Calculated properties

SnGe7Se7Te (space group No. 25) | revM06 (remark: doubtful) | calculated widest gap near the Fermi level: 1.322 eV | calculated gap between filled and empty levels: 1.322 eV
CaScBi2 (space group No. 166) | DFT (PBEsol) | formation energy: -0.70 eV/atom
PtSi, (110) film, about 8 Å thick, with Al for the outermost Si | DFT (PBEsol) | density of states within about 0.2 eV of the Fermi level: 0.374 states/eV per atom
Cu2Au2InSb (space group No. 44) | DFT (PBEsol) (remark: doubtful: the cell and its end members may not have kept one structure) | energy of mixing from Cu4InSb and Au4InSb in the F-43m structure: -29.02 meV/atom